Formula & Symmetry & Theory & Computed minimum direct band gap [eV] \\
\hline
Ba$_{4}$Zn$_{3}$Fe$_{2}$Ge$_{3}$O$_{16}$ & P2$_{1}$, monoclinic & hybrid DFT (HSE06) & 4.40 \\